Simulation summary

InN (F4̄3m), +2.4% [111] uniaxial strain by MS0 -> energy relative to the unstrained cell 4.722 meV/atom, uniaxial stress, positive in tension 4.612 GPa
Pb₂O₃ (P2₁/c), +3% strain along [100], no Poisson relaxation by DFT (PBEsol) -> energy relative to the unstrained cell 5.674 meV/atom, uniaxial stress, positive in tension 3.778 GPa
Pt₄CrV (Pmmm), +3% strain along [010], no Poisson relaxation by SevenNet-l3i5 (machine-learned potential) -> energy relative to the unstrained cell 8.967 meV/atom, uniaxial stress, positive in tension 6.268 GPa
AuCo₂Fe₂Ti (Imm2), +2% biaxial (001) strain at constant perpendicular cell length by EAM (force field) -> energy relative to the unstrained cell 12.83 meV/atom, mean in-plane stress, positive in tension 7.402 GPa